{"compound": "Pr1 Sb1 Te1", "space_group": "No. 129", "method": "r2SCAN+rVV10", "density [g/cm^3]": 7.13, "E_compound − E_competing phases [meV per atom]": -99, "DOS(E_F) [per eV per atom]": 0.21}